We ran r2SCAN+rVV10//rev-vdW-DF2 on HCOOH* → HCO* + OH* on Ru(10-11) (remark: not checked against measurements) and found that its reaction energy (each species adsorbed separately) is -1.23 eV.
When SiH3OC(CH3)(CHC(CH3)(O))* → acac* + SiH3* on Mo(111) (acac: acetylacetonate) is calculated with rev-vdW-DF2 (remark: not checked against measurements; a lower, chelated state may have been missed), the reaction energy (each species adsorbed separately) is -1.77 eV.